Calculated properties

Co2Ni13 (P-1), (112) surface; r2SCAN; surface energy 2.18 J/m2
Mg3Ga3N5 (P-1), (101) face; r2SCAN (remark: perhaps lowered by a distortion); surface energy 1.32 J/m2
Cu2BeSnTe4 (I-4), (112) face; r2SCAN (remark: may be polar); surface energy 0.38 J/m2
InAlBi2 (I-42d), (102) surface; r2SCAN; surface energy 0.40 J/m2
Mn6AlSi (C2/m), (11-2) face; r2SCAN; surface energy 1.86 J/m2
LaAl11 (I4_1/amd), (211) face; r2SCAN; surface energy 0.93 J/m2
ScVB4 (P6/mmm), (11-24) surface; r2SCAN; surface energy 2.94 J/m2
CrAu4 (I4/m), (110) face; r2SCAN; surface energy 1.23 J/m2
FeNi9Ga2 (P4/mmm), (113) surface; r2SCAN; surface energy 2.00 J/m2
AgCu7Ga8O16 (P1), (-111) face; r2SCAN; surface energy 0.85 J/m2
Hf3SnN2 (P6_3/mmc), (0001) face; r2SCAN; surface energy 1.61 J/m2
CaAl5 (P6/mmm), (10-12) face; r2SCAN+rVV10; surface energy 1.04 J/m2
MnZrI6 (P-31c), (11-23) face; r2SCAN+rVV10 (remark: perhaps lowered by a distortion); surface energy 0.23 J/m2
Ba3MoN3 (R-3), (11-20) face; r2SCAN; surface energy 0.51 J/m2
RhPS (P213), (110) surface; r2SCAN; surface energy 1.82 J/m2
Ca3SnTe4 (P4/mmm), (210) surface; r2SCAN+rVV10; surface energy 0.56 J/m2
Gd3WO6(BO3) (P6_3), (11-20) face; r2SCAN; surface energy 1.08 J/m2
Ba7VW8O32 (P1), (1-11) surface; r2SCAN; surface energy 0.50 J/m2
Ca2Ag12Ga5 (R-3m), (10-10) face; r2SCAN; surface energy 0.87 J/m2
Mg2Al7 (P-31m), (0001) surface; PBEsol; surface energy 0.81 J/m2
KNaTeO3 (P-3), (11-20) face; r2SCAN; surface energy 0.30 J/m2
HfZrO (P2_1/c), (110) face; r2SCAN; surface energy 2.10 J/m2
TaNb6In (Pm-3), (110) surface; r2SCAN; surface energy 2.49 J/m2
Hf3PtN (Cmcm), (023) surface; r2SCAN; surface energy 2.23 J/m2
Co7NiSi16 (Fm-3m), (331) face, nonmagnetic calculation; PBEsol; surface energy 1.93 J/m2
La2Ni2Ir (Immm), (011) surface, no spin; r2SCAN+rVV10; surface energy 1.35 J/m2
ZnSn(BO3)2 (R-3), (0001) face; r2SCAN+rVV10 (remark: may be polar); surface energy 2.44 J/m2
NaAu31S16 (R-3m), (01-12) face; r2SCAN (remark: may be polar); surface energy 0.73 J/m2
Y3C (Immm), (001) face; r2SCAN+D4; surface energy 0.93 J/m2
Zr3PbC (Pm-3m), (111) face; r2SCAN; surface energy 1.60 J/m2
Ti3MoGa2 (P-3m1), (01-12) face; r2SCAN; surface energy 2.20 J/m2
Ga3SiCN3 (Pm), (001) surface; r2SCAN+rVV10 (remark: may be polar); surface energy 2.40 J/m2